DFT results

crystal & space group & system & method & remark & result \\
\hline
single C atom on free-standing monolayer 1H-MoS$_{2}$ with two S vacancies, one per face, as close together as possible & - & - & RPBE-D3(0) on r2SCAN+rVV10 geometries & r2SCAN+rVV10 missed the one such barrier measured; only between two bound sites, not for getting free; partly strain, at r2SCAN+rVV10's lattice constant & energy barrier for passing through the sheet from the landing site 0.51 eV \\
clean (100) surface of TiN & - & C atom (bonded to 3 H and C) of intact adsorbed HNEtMe, coverage 0.86 per nm² & r2SCAN ΔSCF on r2SCAN+rVV10 geometries & not checked against measurements; the hole is probably overscreened in this small cell & core-level C 1s binding-energy shift (relative to C bonded to 3 H and C in gaseous HNEtMe, after adding the adsorbate-free surface's work function) -1.44 eV; final-state (screening) part of the C 1s shift (relative to C bonded to 3 H and C in gaseous HNEtMe, after adding the adsorbate-free surface's work function) -2.25 eV \\
cyclo-CH$_{2}$CH$_{2}$CH$_{2}$CH$_{2}$CH$_{2}$CH$_{2}$CH$_{2}$CH$_{2}$ adsorbed on Rh(100) & - & - & rev-vdW-DF2 & this method missed its lab check & adsorption energy (negative values indicate binding) -0.87 eV; formation energy relative to CH$_{4}$(g) and H$_{2}$(g) 4.60 eV \\
Al$_{2}$O$_{3}$ on InGaZnO$_{4}$ (both amorphous) & - & model's only O atom bonded to two Al and two Ga in the amorphous Al2O3 in a stack & PBEsol on HSE06 geometries & atoms' shifts narrowly missed their lab check; one small model of the interface & O 1s binding energy shift without final-state screening, with zero at the mean line inside the amorphous Al$_{2}$O$_{3}$ film 1.20 eV \\
Si-N cleavage by F⁻(aq) + NH$_{4}$⁺(aq) in Si(NH$_{2}$)F$_{2}$-NHSiH$_{3}$ (SiN cluster model) & - & 3 further explicit waters, etchant at 1 mol/L, its parts already together, an alternative to the lowest path found, associative path & r2SCAN-D4/SMD//B3LYP-D4 & this method missed its lab check; the vibrations don't confirm a saddle; ωB97M-V's Si-N barriers are far below those from measured etch rates & largest free energy barrier at 25 °C measured from the reactants or any preceding minimum 26.3 kJ/mol \\
Si$_{2}$N$_{2}$O & Cmc2$_{1}$ & manganese-on-silicon substitution (Mn$_\text{Si}$), charge 0, spin 3/2, about C1 symmetry, nucleus: Si with 1 O at 1.62 Å and 3 N at 1.72 to 1.73 Å, 3.13 Å from the atom with the most spin & DD-PBE0 on HSE06 geometries & - & atomic spin population (Voronoi partitioning) 0.010 electrons \\
a-InGaZnO$_{4}$ obtained at a quenching rate of 3 K ps⁻¹ & - & In atom (neighbours O at 2.03, 2.10, 2.10, 2.29 and 2.36 Å; nearest metal Zn at 3.08 Å; 2.25 Å from the defect) at an O vacancy (charge +2; the missing O was bonded to 1 In and 1 Ga; nearest metals In at 2.3 Å, Zn at 2.9 Å, Ga at 3.1 Å, In at 3.2 Å and In at 3.3 Å) & LAK on r2SCAN geometries & such values missed their lab check, which had only other elements; a learned potential made the glass; includes a lasting rearrangement of the glass & ¹¹⁵In nuclear quadrupole coupling constant (C_Q) -341 MHz; EFG tensor asymmetry 0.54 \\
WF$_{6}$ on OH/H-terminated GaN(10$\bar{1}$0), one OH per top Ga and one H per top N & - & coverage 1.01 per nm², intact & r2SCAN+rVV10 & not checked against measurements; at best metastable, as a reacted form is lower in r2SCAN+rVV10; a bond of the surface opens & E$_{ads}$ (negative for stable adsorption) -1.43 eV \\
monoclinic HfO$_{2}$ & - & tin-on-hafnium substitution adjacent to an yttrium-on-hafnium substitution (Sn$_\text{Hf}$–Y$_\text{Hf}$), charge -1 & r²SCAN & - & Hf Bader charge (one atom, 3.1 Å from the defect center) 2.65 e; O Bader charge (one atom, 3.1 Å from the defect center) -1.31 e; O Bader charge (mean of 2 atoms, 3.2 Å from defect centre) -1.35 e; O Bader charge (one atom, 3.6 Å from the defect center) -1.34 e; O Bader charge (one atom, 3.9 Å from the defect center) -1.36 e; O Bader charge (one atom, 4.0 Å from the defect center) -1.34 e \\
diamond cubic Si & Fd-3m & Bi on Si's site next to Bi on Si's site, net spin 0 μB at charge +2 and 1 μB at charge +1 & HSE & one charge is never the lowest (negative U); the pair isn't bound at some charges; depends on the cell's size; such values missed their lab check & luminescence band width at 0 K for capture of an electron by the defect with charge +2 0.04 eV; luminescence band width at 0 K for capture of a hole by the defect with charge +1 0.04 eV \\
Mg-doped wurtzite ZnS with Mg on 16.7% of cation sites & - & stress-free, one quasi-random Zn40Mg8S48 cell & LDA & not checked against measurements & thickness coupling coefficient kt² 0.8 % \\
reaction of Si(OH)(CH$_{3}$)(OSiH$_{3}$)$_{2}$ with S(O)$_{2}$(OH)(OOH) in water to give Si(OH)(OCH$_{3}$)(OSiH$_{3}$)$_{2}$ and H$_{2}$SO$_{4}$ & - & undissociated molecules at 1 mol/L in pure water, no explicit solvent & r2SCAN-D4/SMD//B3LYP-D4 & checked against only a few measurements & ΔG at 25 °C -333.3 kJ/mol \\
β-Ga2O3 (C2/m) with Bi on 8.33% of the Ga sites (3.2×10²¹ cm⁻³) & - & periodic array of neutral dopants, site beside 6 O, at the undoped r2SCAN lattice, no spin-orbit coupling & LAK on r2SCAN geometries & not checked against measurements & computed centroid of the Bi s-derived gap state above the VBM 1.36 eV; computed bottom of the Bi s level in the gap, above the valence band edge 1.13 eV; computed top of the bismuth s level in the band gap relative to the valence band maximum 1.50 eV; filled fraction of the Bi s in-gap level 100 %; Bi character of the Bi s-like in-gap state 28 % \\
Zr & P63/mmc & Fe on Zr's site & r²SCAN & - & Fe magnetic moment 3.19 μB; defect relaxation volume -11.1 Å³; nearest Fe–Zr separation 3.11 Å \\
Al$_{2}$O$_{3}$ on arsenic-terminated (001) In$_{0.5}$Ga$_{0.5}$As & - & As atom (bonded to 1 As at 2.44 Å, 1 Al at 2.46 Å, 1 Ga at 2.60 Å and 1 In at 2.70 Å; 4.3 Å from the defect's centre; 1.2 Å into the In0.5Ga0.5As from the interface) at a regular As-As bond with added 2 H (charge +2; 1.1 Å into the In0.5Ga0.5As from the interface) in a stack & PBEsol ΔSCF on HSE06 geometries & atoms' shifts narrowly missed their lab check; one small model of the interface; the alloy is an ordered stand-in; atoms move off their sites & defect-induced shift in the As 3d binding energy of the same atom 1.34 eV; As 3d chemical shift due to initial-state effects, relative to the same atom in the defect-free system 1.29 eV; As 3d ΔBE, final-state part (with defect minus without, same atom) 0.05 eV \\
amorphous Ga-Zn mixed oxide with a molar Ga-to-Zn ratio of 5:1 & - & Ga atom (bonded to 5 O; 2.90 Å from the defect) at interstitial H (charge -1; as a hydroxyl; nearest metals Ga at 2.4 Å, Ga at 2.5 Å, Ga at 2.6 Å, Ga at 2.6 Å and Ga at 2.9 Å) & LAK on r2SCAN geometries & such values missed their lab check; a learned potential made the glass; metals trap two of the electrons; includes a lasting rearrangement of the glass & ⁷¹Ga QCC (C_Q) 13.4 MHz \\
gallium vacancy near the interface of Al$_{2}$SiO$_{5}$ with the (0001) surface of GaN & - & 6.1 Å into the GaN from interface 1, the Ga face, (0001), of GaN against Al2SiO5, at a site bonded to 4 N, Fermi level at the VBM of GaN, against α-Ga & HISS & one site in one model; the defect moves or rebonds away from this site; not converged with the cell's size; a hybrid's energy for a metal is a doubtful reference; not checked against measurements & E^f (q = +3) 3.83 eV \\
additional indium atom in the amorphous WO$_{3}$ matrix & - & charge +3, Fermi level at mid-gap, mean over cells' lowest sites & HSE06 on r2SCAN geometries & not checked against measurements; a learned potential made the glass; the glass settled further in some cells; this method may prefer other sites & solution energy referenced to the isolated In atom -8.22 eV \\
HfC & Fm-3m & Si migration by the vacancy mechanism, on Hf's site, paired with a vacancy of Hf & optB86b-vdW on r2SCAN geometries & the same calculation in r2SCAN missed its lab check; a lower path may be missing & activation energy of diffusion at a fixed vacancy concentration 2.19 eV \\
RP-phase Sr$_{4}$Zr$_{3}$O$_{10}$ & - & (001) film at -2% biaxial strain, space group P21/c, the ideal Ruddlesden-Popper cell's axes a ≤ b & PBEsol on r2SCAN+rVV10 geometries & not checked against measurements; the Ruddlesden-Popper cell can't hold tilts that may lower it & site-averaged aa component of the O Born effective charge tensor -2.75 e; average Z*$_{bb}$(O) -2.75 e; average dynamical effective charge of oxygen in the c direction -2.68 e \\
α-Al$_{2}$O$_{3}$ & R$\bar{3}$c & rhodium-on-aluminum substitution (Rh$_\text{Al}$), charge -2, spin 1, about C3 symmetry, nucleus: O with 4 Al at 1.80 to 2.08 Å, 4.25 Å from the atom with the most spin, mean of 3 alike & DD-PBE0 on HSE06 geometries & - & ¹⁷O isotropic hyperfine coupling constant -1.70 MHz; anisotropic part b of the ¹⁷O hyperfine interaction (A∥ = a$_{iso}$ + 2b) -0.26 MHz; atomic spin population (Voronoi partitioning) 0.002 electrons \\
amorphous In-Ga mixed oxide with a molar In-to-Ga ratio of 1:1 & - & O atom (bonded to 1 In and 2 Ga; to 2 In and 1 Ga without the defect; 1.79 Å from the defect) at an O vacancy (charge +2; the missing O was bonded to 1 In and 2 Ga; nearest metals Ga at 2.1 Å, In at 2.3 Å, Ga at 2.4 Å, Ga at 3.0 Å and In at 3.5 Å) & r²SCAN & not checked against measurements; a learned potential made the glass; without the cell's charged background, about 0.2 eV higher per unit of positive charge; with the core hole its sign may differ & initial-state chemical shift of the O 1s binding energy from its mean in the defect-free film 0.41 eV; initial-state oxygen 1s core-electron binding energy minus that of the same atom without the defect 0.91 eV \\
polar o-ZrO$_{2}$ with 6.25% of the cations replaced by Sn & - & (001) film at +2% biaxial strain, one quasi-random Zr30Sn2O64 cell, single domain, axis 1 the long one and 3 along the polarization as counted from fluorite & r²SCAN & not checked against measurements & piezoelectric modulus e$_{33}$ -2.31 C/m2; piezoelectric modulus e$_{31}$ -3.79 C/m2; piezoelectric modulus e$_{32}$ -2.34 C/m2; piezoelectric modulus e$_{15}$ -0.65 C/m2; piezoelectric modulus e$_{24}$ 0.50 C/m2 \\
(0001)-oriented wurtzite-type AlN between Ru(0001) electrodes at zero bias & - & 8 cation planes thick, hcp Ru strained to fit the film, abrupt single-domain model, with 2/3 N added for each outermost cation at its top interface, polarized toward the top interface, at the interface that the polarization points away from & r2SCAN+rVV10 & not checked against measurements & N(film)–Ru(electrode) contacts per unit interface area 12.0 per nm²; minimum distance between N in the film and Ru in the electrode 2.19 Å; interatomic distance averaged over N(film)···Ru(electrode) contacts 2.20 Å; Al(film)–Ru(electrode) contacts per unit interface area 16.0 per nm²; minimum distance between Al in the film and Ru in the electrode 2.83 Å; interatomic distance averaged over Al(film)···Ru(electrode) contacts 2.92 Å \\
aqueous cleavage of the Ge-Ge bond of GeH3-GeH3 (a cluster model of germanium) by acid hydrolysis with H3O⁺ & - & 3 further explicit waters, etchant at 1 mol/L, direct path with no adduct & ωB97M-V/SMD//B3LYP-D4 & this method missed its lab check & relative Gibbs energy of the pre-reactive complex (25 °C, separated reactants as zero) 34.4 kJ/mol; relative free energy of the TS (Ge-O formation, Ge-Ge cleavage and 2 H transfers, separated reactants = 0, 25 °C) 192.7 kJ/mol; product-complex free energy at 25 °C, referenced to the free reactants 41.2 kJ/mol \\
4H-SiC & P6$_{3}$mc & silver at an interstitial site (Ag$_\text{i}$), 4H polytype, charge 0, spin 1/2, about Cs symmetry, nucleus: C with 4 Si at 1.79 to 1.91 Å, 1.79 Å from the atom with the most spin & r2SCAN on HSE06 geometries & this charge is never the stable one; in a test radical the isotropic part was over 25% off the all-electron value & ¹³C Fermi contact term a 37.8 MHz; axial component b of the carbon-13 hyperfine tensor (A∥ = a + 2b) 3.69 MHz \\
Si$_{2}$CN$_{4}$ & Aea2 & argon at an interstitial site (Ar$_\text{i}$) & HSE & the carriers may be the host's own; a lower state may be missing; this method missed its lab check & highest stable charge q 0.00 e \\
individual copper atom adsorbed on the (111) surface of aluminum under an equibiaxial compressive strain of 1.5% & - & - & transition-state theory on PBEsol with r2SCAN+rVV10's prefactor & not checked against measurements; only a scale, as the barrier is under 3 kT & adatom hop rate per path along the easy diffusion direction at 25 °C 8.7e+11 s⁻¹; adatom hop rate per path along the easy diffusion direction at 100 °C 1.1e+12 s⁻¹; adatom hop rate per path along the easy diffusion direction at 250 °C 1.3e+12 s⁻¹; adatom hop rate per path along the easy diffusion direction at 400 °C 1.5e+12 s⁻¹ \\
2H-MoTe$_{2}$ & - & palladium-on-molybdenum substitution (Pd$_\text{Mo}$) & r2SCAN+rVV10 with HSE06 band edges & - & ZPL energy for electron capture by the +1 charge state 0.68 eV; relaxation energy for electron capture in charge state +1 0.15 eV; mean phonon energy ħω for electron capture at q = +1 14 meV; lower-bound estimate of the Huang–Rhys parameter S for electron trapping in charge state +1 10.1; classical electron capture barrier for charge state +1 0.48 eV; luminescence band width at 300 K for capture of an electron by the defect with charge +1 0.21 eV \\
amorphous In-Ga mixed oxide with a molar In-to-Ga ratio of 2:1 & - & O atom (bonded to 3 In and 1 Ga; 2.90 Å from the defect) at interstitial H (charge -1; as H on metal; nearest metals In at 1.9 Å, In at 1.9 Å, Ga at 2.3 Å, In at 3.2 Å and Ga at 3.3 Å) & LAK on r2SCAN geometries & such values missed their lab check; a learned potential made the glass; usually not the lowest form at this charge & ¹⁷O C_Q 1.81 MHz \\
pristine (110) facet of Ta & - & ordered monolayer of the alcohol C18H38O (R-OH → RO* + ½ H2, R = octadecyl) & optB88-vdW on rev-vdW-DF2 geometries & not checked against measurements; a small difference, which magnifies errors & reaction energy ΔE$_{r}$ per molecule inserted into the monolayer (from 3.72 to 4.35 molecules/nm², negative if downhill) -3.7 eV; reaction energy ΔE$_{r}$ per molecule inserted into the monolayer (from 4.35 to 5.21 molecules/nm², negative if downhill) -4.3 eV \\
HfZrO4 & Pc & Al on Zr's site next to Y on Hf's site, polar orthorhombic phase, Hf and Zr in alternate (001) planes, charge -1, spin 1/2, about C1 symmetry, nucleus: Zr with 7 O at 2.02 to 2.40 Å, 2.4 Å from the atom with the most spin & HSE & this charge is never the stable one; the isotropic part is numerically unsure by about 3 MHz; the isotropic part lacks core polarization & A(⁹¹Zr) principal value (smallest in magnitude) 6.44 MHz; ⁹¹Zr principal hyperfine coupling constant of intermediate magnitude 6.94 MHz; ⁹¹Zr hyperfine interaction tensor eigenvalue of greatest magnitude 7.34 MHz \\